Relaxed structures from a DFT study of the reaction N-H* + As(NMe2)3 → N-As(NMe2)2* + HNMe2 (first ligand exchange) on β-Si3N4(0001) with 6.0 NH2 and 6.0 NH per nm²

They can include metastable forms, forms that only their symmetry keeps from distorting, and reference structures, such as a clean host or a free molecule. Many lattices were held, and may come from another functional. Learned potentials proposed many of the starting structures, and made any amorphous part.

A slab (1 As, 6 C, 63 H, 72 N and 45 Si atoms), relaxed in r2SCAN+rVV10 with the first 60 atoms held:
187
Lattice="13.1581 0 0 -6.5791 11.3953 0 0 0 27.5" pbc="T T F"
H 10.907 0.976 6
H 6.859 1.361 6
H 1.971 1.461 6
H 4.328 4.775 6
H 0.28 5.159 6
H 8.55 5.26 6
H -2.251 8.573 6
H 6.859 8.958 6
H 1.971 9.058 6
H 4.546 1.866 6.36
H -0.657 2.727 6.36
H 9.269 3.005 6.359
H -2.033 5.664 6.36
H 5.922 6.525 6.36
H 2.689 6.803 6.359
H 4.546 9.463 6.36
H -0.657 10.323 6.36
H -3.89 10.602 6.359
N 8.772 0 7.197
Si 10.487 0.212 7.197
Si 7.731 1.379 7.197
Si 1.52 2.207 7.197
N -0.203 2.392 7.197
N 4.609 2.426 7.197
N 8.752 2.779 7.197
N 2.193 3.798 7.197
Si 3.908 4.011 7.197
Si 1.152 5.177 7.197
Si 8.099 6.006 7.197
N -1.97 6.225 7.197
N 6.376 6.191 7.197
N 2.173 6.577 7.197
N -4.386 7.597 7.197
Si -2.672 7.809 7.197
Si 7.731 8.975 7.197
Si 1.52 9.804 7.197
N -0.203 9.989 7.197
N 4.609 10.023 7.197
N -4.406 10.375 7.197
N 4.386 0 8.649
N 10.985 1.02 8.649
N 1.97 1.372 8.649
N 6.783 1.406 8.649
Si 5.059 1.591 8.649
Si -1.152 2.42 8.649
Si 9.251 3.586 8.649
N -2.193 3.799 8.649
N 4.406 4.818 8.649
N 0.203 5.205 8.649
N 8.549 5.171 8.649
Si -1.52 5.389 8.649
Si 5.427 6.218 8.649
Si 2.672 7.384 8.649
N 4.386 7.597 8.649
N -2.173 8.617 8.649
N 1.97 8.969 8.649
N 6.782 9.003 8.649
Si 5.059 9.188 8.649
Si -1.152 10.017 8.649
Si -3.908 11.183 8.649
N 8.772 0 10.131
Si 10.494 0.2 10.102
Si 7.739 1.39 10.102
Si 1.506 2.208 10.101
N -0.219 2.391 10.094
N 4.618 2.413 10.094
N 8.76 2.792 10.094
N 2.194 3.798 10.132
Si 3.915 3.999 10.102
Si 1.16 5.188 10.1
Si 8.086 6.007 10.101
N -1.961 6.212 10.094
N 6.361 6.19 10.094
N 2.182 6.589 10.092
N -4.386 7.597 10.133
Si -2.664 7.797 10.102
Si 7.738 8.988 10.101
Si 1.505 9.804 10.1
N -0.219 9.99 10.094
N 4.618 10.01 10.095
N -4.399 10.389 10.094
N 4.384 0.003 11.645
N 10.993 1 11.557
N 1.951 1.376 11.555
N 6.795 1.422 11.557
Si 5.076 1.588 11.556
Si -1.162 2.406 11.557
Si 9.248 3.601 11.555
N -2.191 3.797 11.646
N 4.415 4.799 11.556
N 0.216 5.216 11.554
N 8.533 5.174 11.555
Si -1.503 5.384 11.555
Si 5.417 6.207 11.555
Si 2.668 7.399 11.552
N 4.387 7.597 11.646
N -2.166 8.601 11.556
N 1.949 8.97 11.552
N 6.795 9.019 11.556
Si 5.074 9.184 11.557
Si -1.165 10.009 11.554
Si -3.913 11.199 11.555
N -0.156 2.419 12.939
N 4.566 2.45 12.942
N 8.759 2.725 12.938
N -2.018 6.249 12.936
N 6.423 6.222 12.936
N 2.185 6.51 12.929
N -0.16 10.03 12.935
N 4.559 10.046 12.941
N -4.402 10.323 12.939
Si 10.477 0.226 13.021
Si 7.728 1.364 13.016
Si 1.537 2.206 13.018
Si 3.9 4.023 13.018
Si 1.147 5.155 13.014
Si 8.118 6.008 13.016
Si -2.679 7.823 13.017
Si 7.727 8.96 13.016
Si 1.534 9.807 13.013
N 2.196 3.794 13.182
N -4.384 7.597 13.182
N 2.193 11.394 13.175
H 4.141 1.816 13.62
H 9.522 2.669 13.616
H -0.497 3.097 13.622
H -2.439 5.616 13.618
H 2.948 6.455 13.605
H 6.088 6.907 13.615
H 4.119 9.415 13.614
H -3.643 10.276 13.62
H -0.495 10.711 13.617
N 10.908 1.13 14.428
N 6.741 1.305 14.438
N 2.105 1.377 14.425
N 4.34 4.932 14.424
N 0.144 5.092 14.42
N 8.677 5.178 14.425
H 1.794 7.969 14.448
N -2.231 8.723 14.424
N 2.082 8.939 14.396
N 6.719 8.89 14.42
H 8.374 4.221 14.55
H 5.321 5.143 14.548
H -0.526 5.839 14.546
H -1.248 8.933 14.537
H 6.044 9.636 14.531
H 1.787 0.428 14.568
H 11.887 1.337 14.569
H 6.071 2.056 14.55
H 10.469 0.791 15.277
H 7.29 1.177 15.281
H 2.05 1.923 15.275
H 3.918 4.601 15.282
H 0.641 4.889 15.277
H 8.592 5.714 15.279
H -2.638 8.38 15.285
H 7.21 8.699 15.284
H 1.927 9.4 15.284
H 4.417 8.313 16.033
H 0.211 10.657 16.363
H 3.018 7.759 16.971
H -0.574 9.189 16.953
H 5.817 10.16 16.97
C 4.038 8.136 17.051
C 0.075 10.025 17.247
H 4.662 7.359 17.51
As 2.809 10.636 17.485
N 1.347 9.515 17.721
N 4.077 9.322 17.905
H 9.077 1.946 18.007
C 5.428 9.866 17.96
H -0.466 10.613 18.008
H 6.101 9.101 18.365
H 0.627 7.765 18.616
H 5.46 10.738 18.616
C 1.214 8.656 18.88
N 9.695 0.225 19.024
C 9.132 1.558 19.029
H 2.198 8.333 19.222
H 8.12 1.596 19.466
H 9.769 2.237 19.612
H 0.696 9.156 19.715
H 3.595 10.007 20.257
C 3.196 11.019 20.338
H 2.216 10.974 20.841
H 10.448 0.212 20.977

A slab (1 As, 6 C, 63 H, 72 N and 45 Si atoms), relaxed in r2SCAN+rVV10 with the first 60 atoms held:
187
Lattice="13.1581 0 0 -6.5791 11.3953 0 0 0 27.5" pbc="T T F"
H 10.907 0.976 6
H 6.859 1.361 6
H 1.971 1.461 6
H 4.328 4.775 6
H 0.28 5.159 6
H 8.55 5.26 6
H -2.251 8.573 6
H 6.859 8.958 6
H 1.971 9.058 6
H 4.546 1.866 6.36
H -0.657 2.727 6.36
H 9.269 3.005 6.359
H -2.033 5.664 6.36
H 5.922 6.525 6.36
H 2.689 6.803 6.359
H 4.546 9.463 6.36
H -0.657 10.323 6.36
H -3.89 10.602 6.359
N 8.772 0 7.197
Si 10.487 0.212 7.197
Si 7.731 1.379 7.197
Si 1.52 2.207 7.197
N -0.203 2.392 7.197
N 4.609 2.426 7.197
N 8.752 2.779 7.197
N 2.193 3.798 7.197
Si 3.908 4.011 7.197
Si 1.152 5.177 7.197
Si 8.099 6.006 7.197
N -1.97 6.225 7.197
N 6.376 6.191 7.197
N 2.173 6.577 7.197
N -4.386 7.597 7.197
Si -2.672 7.809 7.197
Si 7.731 8.975 7.197
Si 1.52 9.804 7.197
N -0.203 9.989 7.197
N 4.609 10.023 7.197
N -4.406 10.375 7.197
N 4.386 0 8.649
N 10.985 1.02 8.649
N 1.97 1.372 8.649
N 6.783 1.406 8.649
Si 5.059 1.591 8.649
Si -1.152 2.42 8.649
Si 9.251 3.586 8.649
N -2.193 3.799 8.649
N 4.406 4.818 8.649
N 0.203 5.205 8.649
N 8.549 5.171 8.649
Si -1.52 5.389 8.649
Si 5.427 6.218 8.649
Si 2.672 7.384 8.649
N 4.386 7.597 8.649
N -2.173 8.617 8.649
N 1.97 8.969 8.649
N 6.782 9.003 8.649
Si 5.059 9.188 8.649
Si -1.152 10.017 8.649
Si -3.908 11.183 8.649
Si 10.492 0.2 10.1
Si 7.74 1.387 10.099
Si 1.506 2.208 10.101
N -0.217 2.395 10.093
N 4.613 2.412 10.093
N 8.76 2.791 10.094
N 2.192 3.799 10.135
Si 3.913 3.998 10.1
Si 1.159 5.191 10.102
Si 8.085 6.007 10.101
N -1.961 6.211 10.095
N 6.36 6.19 10.095
N 2.182 6.591 10.095
N -4.385 7.597 10.133
Si -2.664 7.797 10.099
Si 7.737 8.987 10.1
Si 1.507 9.801 10.108
N -0.219 9.988 10.095
N 4.616 10.009 10.094
N -4.399 10.388 10.093
N 2.194 11.393 10.126
N 10.995 1.004 11.549
N 6.792 1.422 11.549
N 1.952 1.374 11.555
Si 5.074 1.582 11.55
Si -1.162 2.409 11.553
Si 9.247 3.601 11.554
N -2.192 3.799 11.647
N 4.414 4.795 11.556
N 0.217 5.223 11.56
N 8.529 5.172 11.554
Si -1.504 5.386 11.557
Si 5.413 6.205 11.555
Si 2.665 7.404 11.558
N 4.385 7.597 11.65
N -2.165 8.598 11.555
N 1.943 8.97 11.566
N 6.791 9.016 11.552
Si 5.071 9.185 11.556
Si -1.157 10.005 11.558
Si -3.912 11.196 11.554
N -2.193 11.391 11.646
N -0.156 2.422 12.935
N 4.562 2.439 12.935
N 8.753 2.733 12.939
N -2.025 6.247 12.941
N 6.414 6.214 12.94
N 2.196 6.507 12.938
N 4.563 10.052 12.939
N -4.408 10.319 12.934
Si 10.475 0.233 13.012
Si 7.728 1.366 13.006
Si 1.536 2.205 13.018
Si 3.902 4.011 13.014
Si 1.151 5.156 13.019
Si 8.108 6.001 13.015
Si -2.697 7.818 13.005
Si 7.719 8.958 13.011
N -0.159 10.028 12.95
N 8.773 0.009 13.146
Si 1.548 9.803 13.054
N 2.196 3.792 13.186
N 8.761 7.591 13.174
H 4.145 1.805 13.619
H 9.519 2.664 13.611
H -0.5 3.095 13.621
H -2.464 5.612 13.61
H 2.977 6.424 13.591
H 6.085 6.905 13.616
H 4.109 9.427 13.609
H -3.651 10.265 13.617
H -0.468 10.768 13.586
N 10.905 1.143 14.416
N 6.734 1.288 14.424
N 2.095 1.368 14.426
N 4.356 4.898 14.424
N 0.147 5.101 14.426
N 8.675 5.175 14.425
H 1.937 8.008 14.433
N -2.264 8.745 14.396
N 6.717 8.889 14.419
H -1.307 9.074 14.416
H 1.776 0.415 14.546
H 8.385 4.213 14.544
H 5.339 5.109 14.536
H -0.543 5.834 14.531
N 2.078 9.014 14.474
H 6.045 9.637 14.538
H 11.886 1.34 14.559
H 6.083 2.052 14.564
H 10.461 0.804 15.263
H 7.28 1.11 15.261
H 1.998 1.899 15.282
H 3.949 4.547 15.282
H 0.635 4.909 15.291
H 8.578 5.703 15.283
H 4.361 7.636 15.31
H -2.581 8.381 15.284
H 7.22 8.7 15.277
H 0.24 8.745 15.614
H 2.822 6.965 15.868
C 3.728 7.477 16.196
As 2.351 10.04 16.245
H -0.689 10.797 16.23
N 0.344 9.008 16.593
H 4.263 6.789 16.864
N 3.431 8.686 16.937
H 5.483 9.255 16.982
C -0.65 10.007 16.983
H -1.648 9.564 17.082
H 8.506 1.215 17.183
H 1.163 7.174 17.2
H -0.619 7.259 17.3
C 0.316 7.817 17.44
C 4.614 9.153 17.651
H -0.348 10.436 17.939
H 4.418 10.119 18.115
N 2.147 10.747 18.087
C 8.415 0.75 18.174
H 4.881 8.435 18.438
H 7.391 0.955 18.544
H 0.393 8.118 18.484
H 9.105 1.286 18.848
H 2.342 9.015 19.22
C 2.068 10.066 19.348
H 1.06 10.113 19.808
H 2.761 10.501 20.092

A slab (1 As, 6 C, 63 H, 72 N and 45 Si atoms), relaxed in r2SCAN+rVV10 with the first 60 atoms held:
187
Lattice="13.1581 0 0 -6.5791 11.3953 0 0 0 27.5" pbc="T T F"
H 10.907 0.976 6
H 6.859 1.361 6
H 1.971 1.461 6
H 4.328 4.775 6
H 0.28 5.159 6
H 8.55 5.26 6
H -2.251 8.573 6
H 6.859 8.958 6
H 1.971 9.058 6
H 4.546 1.866 6.36
H -0.657 2.727 6.36
H 9.269 3.005 6.359
H -2.033 5.664 6.36
H 5.922 6.525 6.36
H 2.689 6.803 6.359
H 4.546 9.463 6.36
H -0.657 10.323 6.36
H -3.89 10.602 6.359
N 8.772 0 7.197
Si 10.487 0.212 7.197
Si 7.731 1.379 7.197
Si 1.52 2.207 7.197
N -0.203 2.392 7.197
N 4.609 2.426 7.197
N 8.752 2.779 7.197
N 2.193 3.798 7.197
Si 3.908 4.011 7.197
Si 1.152 5.177 7.197
Si 8.099 6.006 7.197
N -1.97 6.225 7.197
N 6.376 6.191 7.197
N 2.173 6.577 7.197
N -4.386 7.597 7.197
Si -2.672 7.809 7.197
Si 7.731 8.975 7.197
Si 1.52 9.804 7.197
N -0.203 9.989 7.197
N 4.609 10.023 7.197
N -4.406 10.375 7.197
N 4.386 0 8.649
N 10.985 1.02 8.649
N 1.97 1.372 8.649
N 6.783 1.406 8.649
Si 5.059 1.591 8.649
Si -1.152 2.42 8.649
Si 9.251 3.586 8.649
N -2.193 3.799 8.649
N 4.406 4.818 8.649
N 0.203 5.205 8.649
N 8.549 5.171 8.649
Si -1.52 5.389 8.649
Si 5.427 6.218 8.649
Si 2.672 7.384 8.649
N 4.386 7.597 8.649
N -2.173 8.617 8.649
N 1.97 8.969 8.649
N 6.782 9.003 8.649
Si 5.059 9.188 8.649
Si -1.152 10.017 8.649
Si -3.908 11.183 8.649
N 8.772 0 10.135
Si 10.493 0.2 10.102
Si 7.738 1.39 10.103
Si 1.505 2.207 10.101
N -0.219 2.39 10.093
N 4.618 2.412 10.094
N 8.76 2.792 10.092
N 2.193 3.798 10.133
Si 3.914 3.998 10.101
Si 1.159 5.189 10.101
Si 8.085 6.007 10.101
N -1.961 6.213 10.093
N 6.36 6.19 10.094
N 2.181 6.59 10.093
N -4.386 7.597 10.132
Si -2.664 7.798 10.102
Si 7.738 8.987 10.102
Si 1.505 9.804 10.102
N -0.219 9.989 10.095
N 4.618 10.01 10.094
N -4.399 10.389 10.094
N 4.386 0 11.646
N 10.991 1.001 11.557
N 1.948 1.373 11.556
N 6.796 1.424 11.56
Si 5.075 1.586 11.555
Si -1.165 2.408 11.553
Si 9.249 3.602 11.552
N -2.192 3.799 11.639
N 4.412 4.799 11.556
N 0.215 5.221 11.555
N 8.53 5.173 11.554
Si -1.504 5.385 11.553
Si 5.416 6.206 11.555
Si 2.669 7.4 11.553
N 4.387 7.597 11.645
N -2.165 8.599 11.557
N 1.951 8.972 11.555
N 6.795 9.019 11.557
Si 5.075 9.185 11.557
Si -1.161 10.006 11.558
Si -3.912 11.197 11.556
N -0.161 2.429 12.933
N 4.547 2.447 12.933
N 8.77 2.721 12.931
N -2.022 6.245 12.936
N 6.42 6.219 12.938
N 2.188 6.511 12.93
N -0.154 10.028 12.938
N 4.558 10.047 12.938
N -4.4 10.318 12.938
Si 10.477 0.227 13.022
Si 7.728 1.371 13.024
Si 1.531 2.21 13.014
Si 3.894 4.023 13.016
Si 1.144 5.16 13.016
Si 8.115 6.005 13.017
Si -2.683 7.819 13.016
Si 7.725 8.958 13.019
Si 1.54 9.807 13.02
N 8.771 0.002 13.199
N 2.19 3.797 13.184
N 8.771 7.594 13.18
H 4.123 1.812 13.61
H 9.531 2.675 13.611
H -0.498 3.113 13.613
H -2.448 5.611 13.614
H 2.956 6.448 13.601
H 6.085 6.904 13.617
H 4.131 9.415 13.618
H -3.637 10.263 13.615
H -0.493 10.697 13.631
N 10.932 1.134 14.421
N 2.08 1.367 14.42
N 6.719 1.361 14.424
N 4.339 4.923 14.422
N 0.143 5.103 14.424
N 8.676 5.169 14.422
H 1.833 7.964 14.444
N -2.234 8.719 14.419
N 2.112 8.936 14.399
N 6.723 8.889 14.425
H 1.762 0.412 14.527
H 11.915 1.346 14.532
H 6.036 2.107 14.476
H 8.369 4.213 14.546
H 5.32 5.138 14.544
H -0.537 5.843 14.541
H -1.254 8.952 14.523
H 6.045 9.629 14.552
H 10.518 0.815 15.286
H 7.201 1.257 15.309
H 1.979 1.887 15.283
H 3.922 4.59 15.282
H 0.64 4.914 15.285
H 8.597 5.698 15.281
H -2.621 8.379 15.29
H 7.219 8.687 15.284
H 1.942 9.401 15.282
H 4.264 1.488 16.143
H 2.136 11.24 16.139
H -3.521 10.707 16.25
H 0.203 7.781 16.411
As -0.479 10.432 16.861
C 8.702 0.01 17.222
C 4.543 1.345 17.199
C -3.225 10.659 17.31
H 9.274 0.927 17.423
H 5.501 1.834 17.378
C 0 7.739 17.486
H -3.162 9.61 17.607
N -1.96 11.334 17.583
N 7.338 0.174 17.687
H -0.594 6.834 17.679
H 2.659 10.57 17.706
H 3.781 1.835 17.82
N -0.728 8.918 17.904
H -4.014 11.138 17.904
H 0.963 7.619 18.011
C 7.264 0.456 19.107
H 7.748 1.419 19.321
C -1.043 8.942 19.315
H 6.22 0.519 19.417
H -1.701 8.098 19.569
H -1.562 9.869 19.562
H 1.188 11.083 19.718
H -0.144 8.861 19.948

A slab (1 As, 6 C, 63 H, 72 N and 45 Si atoms), relaxed in r2SCAN+rVV10 with the first 60 atoms held:
187
Lattice="13.1581 0 0 -6.5791 11.3953 0 0 0 27.5" pbc="T T F"
H 10.907 0.976 6
H 6.859 1.361 6
H 1.971 1.461 6
H 4.328 4.775 6
H 0.28 5.159 6
H 8.55 5.26 6
H -2.251 8.573 6
H 6.859 8.958 6
H 1.971 9.058 6
H 4.546 1.866 6.36
H -0.657 2.727 6.36
H 9.269 3.005 6.359
H -2.033 5.664 6.36
H 5.922 6.525 6.36
H 2.689 6.803 6.359
H 4.546 9.463 6.36
H -0.657 10.323 6.36
H -3.89 10.602 6.359
N 8.772 0 7.197
Si 10.487 0.212 7.197
Si 7.731 1.379 7.197
Si 1.52 2.207 7.197
N -0.203 2.392 7.197
N 4.609 2.426 7.197
N 8.752 2.779 7.197
N 2.193 3.798 7.197
Si 3.908 4.011 7.197
Si 1.152 5.177 7.197
Si 8.099 6.006 7.197
N -1.97 6.225 7.197
N 6.376 6.191 7.197
N 2.173 6.577 7.197
N -4.386 7.597 7.197
Si -2.672 7.809 7.197
Si 7.731 8.975 7.197
Si 1.52 9.804 7.197
N -0.203 9.989 7.197
N 4.609 10.023 7.197
N -4.406 10.375 7.197
N 4.386 0 8.649
N 10.985 1.02 8.649
N 1.97 1.372 8.649
N 6.783 1.406 8.649
Si 5.059 1.591 8.649
Si -1.152 2.42 8.649
Si 9.251 3.586 8.649
N -2.193 3.799 8.649
N 4.406 4.818 8.649
N 0.203 5.205 8.649
N 8.549 5.171 8.649
Si -1.52 5.389 8.649
Si 5.427 6.218 8.649
Si 2.672 7.384 8.649
N 4.386 7.597 8.649
N -2.173 8.617 8.649
N 1.97 8.969 8.649
N 6.782 9.003 8.649
Si 5.059 9.188 8.649
Si -1.152 10.017 8.649
Si -3.908 11.183 8.649
N 8.773 -0.001 10.131
Si 10.494 0.2 10.102
Si 7.739 1.389 10.1
Si 1.505 2.208 10.101
N -0.219 2.391 10.094
N 4.617 2.413 10.093
N 8.761 2.791 10.093
N 2.193 3.798 10.132
Si 3.914 3.998 10.101
Si 1.159 5.189 10.101
Si 8.085 6.006 10.101
N -1.961 6.211 10.094
N 6.36 6.19 10.095
N 2.181 6.591 10.094
N -4.386 7.597 10.131
Si -2.664 7.797 10.1
Si 7.738 8.987 10.101
Si 1.506 9.804 10.103
N -0.219 9.989 10.093
N 4.618 10.009 10.095
N -4.399 10.389 10.093
N 4.386 0.001 11.642
N 10.992 1 11.557
N 1.95 1.375 11.555
N 6.794 1.422 11.552
Si 5.075 1.587 11.553
Si -1.163 2.406 11.556
Si 9.248 3.601 11.554
N -2.192 3.797 11.645
N 4.412 4.799 11.556
N 0.216 5.218 11.556
N 8.531 5.173 11.555
Si -1.503 5.384 11.555
Si 5.415 6.206 11.556
Si 2.665 7.401 11.557
N 4.385 7.596 11.65
N -2.166 8.599 11.553
N 1.948 8.972 11.559
N 6.795 9.018 11.555
Si 5.074 9.184 11.558
Si -1.163 10.007 11.554
Si -3.911 11.199 11.553
N -0.159 2.419 12.939
N 4.561 2.448 12.937
N 8.758 2.725 12.936
N -2.018 6.248 12.936
N 6.422 6.219 12.938
N 2.178 6.517 12.937
N -0.161 10.027 12.936
N 4.559 10.046 12.941
N -4.397 10.319 12.934
Si 10.475 0.225 13.02
Si 7.726 1.364 13.012
Si 1.536 2.206 13.018
Si 3.898 4.021 13.016
Si 1.145 5.158 13.018
Si 8.116 6.006 13.017
Si -2.682 7.82 13.012
Si 7.729 8.96 13.013
Si 1.533 9.808 13.025
N 8.771 0.002 13.176
N 2.193 3.795 13.184
N -4.385 7.594 13.178
H 4.14 1.814 13.618
H 9.519 2.671 13.615
H -0.498 3.101 13.62
H -2.441 5.614 13.616
H 2.943 6.461 13.613
H 6.088 6.905 13.617
H 4.123 9.416 13.617
H -3.637 10.269 13.615
H -0.498 10.71 13.617
N 10.911 1.124 14.431
N 6.729 1.304 14.425
N 2.099 1.368 14.421
N 4.343 4.925 14.42
N 0.141 5.09 14.424
N 8.678 5.174 14.424
N -2.231 8.723 14.416
N 6.73 8.895 14.419
N 2.079 8.969 14.426
H 1.792 0.412 14.541
H 6.065 2.059 14.545
H 8.376 4.217 14.549
H 5.325 5.132 14.546
H 1.779 8.005 14.506
H -1.244 8.926 14.508
H 6.054 9.639 14.537
H 11.893 1.331 14.564
H -0.529 5.835 14.558
H 10.486 0.781 15.283
H 7.265 1.149 15.269
H 2.02 1.893 15.282
H 3.917 4.603 15.28
H 0.627 4.863 15.282
H 8.605 5.704 15.282
H -2.617 8.366 15.281
H 7.227 8.702 15.279
H 1.964 9.458 15.312
H 4.234 7.904 15.513
H 2.317 6.395 16.238
H -0.514 9.323 16.513
C 4.516 7.957 16.572
H 5.284 7.189 16.755
H 4.967 8.938 16.75
H 0.494 7.918 16.887
H 6.823 0.121 16.969
C 2.694 6.51 17.267
C 0.135 8.872 17.274
N 3.381 7.766 17.45
H 3.386 5.674 17.458
N 1.247 9.769 17.527
C 0.824 11.128 17.815
H 8.275 0.376 17.967
H 1.863 6.431 17.971
H -0.482 8.673 18.165
As 2.792 9.195 18.412
H 0.181 11.214 18.708
N 1.964 8.13 19.737
H 3.586 6.801 19.843
H 0.394 9.495 20.031
C 2.915 7.345 20.511
C 1.099 8.901 20.615
H 2.37 6.615 21.122
H 3.529 7.956 21.196
H 0.519 8.217 21.245
H 1.649 9.583 21.289

A slab (1 As, 6 C, 63 H, 72 N and 45 Si atoms), relaxed in r2SCAN+rVV10 with the first 60 atoms held:
187
Lattice="13.1581 0 0 -6.5791 11.3953 0 0 0 27.5" pbc="T T F"
H 10.907 0.976 6
H 6.859 1.361 6
H 1.971 1.461 6
H 4.328 4.775 6
H 0.28 5.159 6
H 8.55 5.26 6
H -2.251 8.573 6
H 6.859 8.958 6
H 1.971 9.058 6
H 4.546 1.866 6.36
H -0.657 2.727 6.36
H 9.269 3.005 6.359
H -2.033 5.664 6.36
H 5.922 6.525 6.36
H 2.689 6.803 6.359
H 4.546 9.463 6.36
H -0.657 10.323 6.36
H -3.89 10.602 6.359
N 8.772 0 7.197
Si 10.487 0.212 7.197
Si 7.731 1.379 7.197
Si 1.52 2.207 7.197
N -0.203 2.392 7.197
N 4.609 2.426 7.197
N 8.752 2.779 7.197
N 2.193 3.798 7.197
Si 3.908 4.011 7.197
Si 1.152 5.177 7.197
Si 8.099 6.006 7.197
N -1.97 6.225 7.197
N 6.376 6.191 7.197
N 2.173 6.577 7.197
N -4.386 7.597 7.197
Si -2.672 7.809 7.197
Si 7.731 8.975 7.197
Si 1.52 9.804 7.197
N -0.203 9.989 7.197
N 4.609 10.023 7.197
N -4.406 10.375 7.197
N 4.386 0 8.649
N 10.985 1.02 8.649
N 1.97 1.372 8.649
N 6.783 1.406 8.649
Si 5.059 1.591 8.649
Si -1.152 2.42 8.649
Si 9.251 3.586 8.649
N -2.193 3.799 8.649
N 4.406 4.818 8.649
N 0.203 5.205 8.649
N 8.549 5.171 8.649
Si -1.52 5.389 8.649
Si 5.427 6.218 8.649
Si 2.672 7.384 8.649
N 4.386 7.597 8.649
N -2.173 8.617 8.649
N 1.97 8.969 8.649
N 6.782 9.003 8.649
Si 5.059 9.188 8.649
Si -1.152 10.017 8.649
Si -3.908 11.183 8.649
N 8.773 0.001 10.131
Si 10.494 0.201 10.102
Si 7.738 1.39 10.101
Si 1.506 2.207 10.102
N -0.219 2.391 10.095
N 4.617 2.413 10.095
N 8.76 2.792 10.094
N 2.193 3.798 10.132
Si 3.913 3.999 10.102
Si 1.159 5.189 10.102
Si 8.085 6.006 10.101
N -1.962 6.211 10.094
N 6.36 6.191 10.094
N 2.181 6.59 10.094
N -4.386 7.597 10.132
Si -2.664 7.797 10.101
Si 7.739 8.988 10.101
Si 1.506 9.806 10.099
N -0.219 9.99 10.094
N 4.619 10.011 10.094
N -4.398 10.39 10.095
N 1.953 8.975 11.549
N 4.388 0 11.65
N 10.993 1.002 11.556
N 1.952 1.375 11.557
N 6.795 1.42 11.555
Si 5.075 1.589 11.557
Si -1.162 2.408 11.557
Si 9.247 3.601 11.555
N -2.193 3.797 11.646
N 4.41 4.803 11.555
N 0.214 5.217 11.556
N 8.53 5.173 11.555
Si -1.505 5.384 11.555
Si 5.414 6.208 11.555
Si 2.666 7.402 11.554
N 4.386 7.599 11.646
N -2.167 8.599 11.556
N 6.795 9.018 11.555
Si 5.076 9.185 11.554
Si -1.161 10.005 11.557
Si -3.91 11.198 11.557
N -0.158 2.42 12.941
N 4.561 2.456 12.938
N 8.757 2.724 12.937
N -2.02 6.247 12.937
N 6.42 6.22 12.936
N 2.173 6.524 12.933
N -0.154 10.012 12.94
N 4.566 10.05 12.938
N -4.4 10.318 12.938
Si 10.478 0.227 13.018
Si 7.725 1.362 13.016
Si 1.537 2.211 13.019
Si 3.895 4.029 13.018
Si 1.143 5.164 13.019
Si 8.113 6.005 13.016
Si -2.684 7.819 13.015
Si 7.726 8.957 13.015
Si 1.542 9.806 13.014
N 8.774 0.001 13.177
N 2.191 3.801 13.183
N 8.771 7.594 13.179
H 4.139 1.823 13.619
H 9.518 2.672 13.615
H -0.496 3.101 13.623
H -2.439 5.614 13.62
H 2.926 6.486 13.621
H 6.084 6.903 13.617
H 4.123 9.413 13.605
H -3.637 10.264 13.615
H -0.488 10.698 13.62
N 10.91 1.124 14.432
N 6.72 1.295 14.42
N 2.105 1.376 14.422
N 4.337 4.934 14.426
N 0.143 5.102 14.43
N 8.669 5.168 14.422
N -2.239 8.722 14.42
N 6.719 8.889 14.419
N 2.131 8.98 14.402
H 1.809 0.416 14.539
H 6.052 2.045 14.544
H 8.366 4.209 14.531
H -0.526 5.853 14.545
H -1.253 8.923 14.53
H 6.041 9.633 14.52
H 11.889 1.332 14.578
H 5.32 5.133 14.556
H 1.824 8.035 14.584
H 2.213 9.529 15.25
H 10.462 0.801 15.28
H 7.215 1.091 15.278
H 2.021 1.9 15.283
H 3.906 4.609 15.282
H 0.657 4.939 15.287
H 8.562 5.689 15.283
H -2.647 8.386 15.283
H 7.219 8.721 15.283
H -0.188 9.875 16.126
H 4.264 8.4 16.193
H 4.87 10.034 16.486
H 1.068 10.864 16.892
C 4.391 9.168 16.962
C 0.167 10.281 17.086
H -1.152 7.965 17.461
N 3.103 9.564 17.506
H -0.611 10.954 17.465
As 1.9 8.145 17.702
H 5.084 8.786 17.731
H 10.233 0.089 18.138
N 0.437 9.26 18.092
C -0.763 8.476 18.359
H 2.974 5.781 18.637
C 3.228 10.56 18.554
H -1.551 9.143 18.729
H 2.247 10.79 18.974
H -0.559 7.724 19.123
N 2.015 7.468 19.42
H 3.891 10.231 19.371
C 2.867 6.311 19.588
H 3.876 6.573 19.945
H 2.43 5.614 20.316
H 1.226 9.123 20.414
C 1.843 8.248 20.626
H 2.803 8.586 21.048
H 1.339 7.646 21.394
